Computed values

Within r2SCAN, ReZr on amorphous HfO2 (remark: a learned potential made the glass; this method failed a lab check: effective work function on HfO₂) is found to have an effective work function of 3.549 eV.
orthorhombic BaBr₂(101) deposited on orthorhombic MgSiN₂(100) was studied in r2SCAN+rVV10, where its work of separation equals 0.97 J/m², its shortest distance across the interface equals 2.44 Å and its interfacial dipole equals 1.37 eV.
InSe(0001) [P6̄m2] deposited on hexagonal CdS(101̄0) was studied in r2SCAN+rVV10, where its work of separation equals 0.33 J/m², its shortest distance across the interface equals 3.00 Å and its interfacial dipole equals -0.81 eV.
Within r2SCAN+rVV10, cubic ScPt(111) deposited on trigonal ThCu₂P₂(0001) (remark: this method failed a lab check: work of separation) is found to have a work of separation of 2.00 J/m².
the junction between HgMgS (Hg fraction 0.5) and Zn₀.₃₇₅Cd₀.₆₂₅S₀.₄₃₇₅Se₀.₅₆₂₅ grown on InP(001) was studied in HSE06 + spin-orbit coupling, where its conduction band offset ΔEc (positive if lower in Hg₀.₅Mg₀.₅S) equals 0.252 eV, its valence band offset ΔEv (positive if lower in Zn₀.₃₇₅Cd₀.₆₂₅S₀.₄₃₇₅Se₀.₅₆₂₅) equals -0.347 eV, its theoretical Eg(Hg₀.₅Mg₀.₅S) equals 1.959 eV and its theoretical Eg(Zn₀.₃₇₅Cd₀.₆₂₅S₀.₄₃₇₅Se₀.₅₆₂₅) equals 1.864 eV.
cubic NiAl(110) deposited on triclinic In₄Sn₃O₁₂(001) was studied in r2SCAN+rVV10 (remark: this method failed a lab check: work of separation), where its work of separation equals 2.11 J/m².
Within r2SCAN+rVV10 with HSE06 band edges, the cubic LaAlO₃(100)/orthorhombic Ag₂O₃(010) interface is found to have a valence band offset ΔEv (positive if lower in Ag₂O₃) of 0.38 eV and a conduction band offset ΔEc (positive if lower in Ag₂O₃) of 3.54 eV.
Within r2SCAN+rVV10, the rhombohedral perovskite-structured LaAlO₃(101̄4)–Tl(0001) interface is found to have an interlayer distance at the interface of 2.46 Å.
Within HSE06 + spin-orbit coupling, the junction between InAsP (P fraction 0.875) and InAlAs (In fraction 0.8125) grown on InP(001) is found to have a conduction band offset ΔEc (positive if lower in InAs₀.₁₂₅P₀.₈₇₅) of -0.142 eV, a valence band offset ΔEv (positive if lower in In₀.₈₁₂₅Al₀.₁₈₇₅As) of -0.341 eV, a theoretical Eg(InAs₀.₁₂₅P₀.₈₇₅) of 1.234 eV and a theoretical Eg(In₀.₈₁₂₅Al₀.₁₈₇₅As) of 0.751 eV.
V₃Rh on top of AlGaAs₂(110) was studied in r2SCAN with HSE06 band edges (remark: this method failed its lab check), where its n-type Schottky barrier equals 0.82 eV and its p-type Schottky barrier equals 0.92 eV.
amorphous HfO₂ with a SbSr metal gate was studied in r2SCAN (remark: a learned potential made the glass), where its vacuum work function of the electrode cleaved from the insulator equals 2.742 eV and its work per unit area to separate the interface without relaxation equals 1.978 J/m².
Within r2SCAN+rVV10 with HSE06 band edges, the monoclinic Ba₃P₁₄(101̄)/hexagonal BaAgSb(101̄2) interface is found to have a valence band offset ΔEv (positive if lower in BaAgSb) of -2.15 eV and a conduction band offset ΔEc (positive if lower in BaAgSb) of -0.07 eV.
the thortveitite-structured Sc₂Si₂O₇(110)–Mo(110) interface was studied in r2SCAN+rVV10 (remark: this method failed a lab check: a work of adhesion's change between two substrates), where its work of separation equals 1.43 J/m², its work of adhesion (capped at twice the metal surface energy) equals 1.43 J/m² and its equilibrium wetting angle θeq equals 125 degrees.
Within r2SCAN+rVV10 with HSE06 band edges, hexagonal NiSb(101̄0)/cubic AlSb(110) (remark: this method failed a lab check: a barrier's change between two metals on one substrate) is found to have an n-type Schottky barrier of 1.03 eV and a p-type Schottky barrier of 0.52 eV.
Within r2SCAN+rVV10, cubic SrO(100) deposited on orthorhombic Bi₂SiO₅(110) is found to have a work of separation of 0.91 J/m², a shortest distance across the interface of 2.11 Å and an interfacial dipole of -0.51 eV.
SiO₂(amorphous)/HfO₂(largely crystalline) with a layer of 75% Mo–25% Gd mixed oxide was studied in r2SCAN (remark: a learned potential made the glass), where its shift in threshold voltage equals -0.372 V, its added thickness equals 4.042 Å and its relative energy per cation (crystalline oxide = 0) equals -0.247 eV.
Cu_i at the Al₀.₅Ga₀.₅As/GaAs(001) heterointerface (1.56×10¹⁴ atoms/cm²) was studied in r2SCAN, where its E(solute at interface) − E(solute in bulk GaAs) equals -0.23 eV, its E(solute at interface) − E(solute in bulk Al₀.₅Ga₀.₅As) equals 0.01 eV and its partitioning energy (bulk Al₀.₅Ga₀.₅As minus bulk GaAs) equals -0.24 eV.
Within r2SCAN+rVV10, rhombohedral Sr₃P₂O₈(0001) deposited on monoclinic Ta₂O₅(100) is found to have a work of separation of 0.86 J/m², a shortest distance across the interface of 2.09 Å and an interfacial dipole of -2.48 eV.
substitutional Sb on the Si site at the Sc₃Si₅(112̄0)/Si(001) interface (1.12×10¹⁴ atoms/cm²) was studied in HSE06 (remark: an idealized interface; the same calculation in r2SCAN failed its lab check), where its Schottky barrier height for electrons equals 0.11 eV and its ΦBp equals 1.04 eV.
Within r2SCAN+rVV10, Ti(0001) on ZrO2(101) (tetragonal zirconia structure) (remark: this method failed its lab check) is found to have a work of separation of 2.76 J/m², a work of adhesion (capped at twice the metal surface energy) of 2.76 J/m² and an equilibrium wetting angle θeq of 82 degrees.
Within r2SCAN, Mo₃Ge on top of diamond(111) is found to have an interface energy E_int of 3.17 J/m².
Within r2SCAN+rVV10 with HSE06 band edges, the 2D heterostructure MoSTe/WSTe (remark: this method failed a lab check: barrier for holes) is found to have a valence band offset ΔEv (positive if lower in MoSTe) of 0.132 eV.
hexagonal MoC(101̄0) deposited on rhombohedral CaCN₂(011̄2) was studied in r2SCAN+rVV10, where its shortest distance across the interface equals 1.48 Å and its interfacial dipole equals 2.30 eV.
the tetragonal Bi₂O₂Te(101)/trigonal La₂O₃(011̄1) interface was studied in r2SCAN+rVV10 with HSE06 band edges, where its valence band offset ΔEv (positive if lower in La₂O₃) equals 2.32 eV.